{"compound": "Ag2ZrTeO6", "space_group": "R3", "method": "HSE", "calculated direct gap Eg,dir [eV]": 2.660}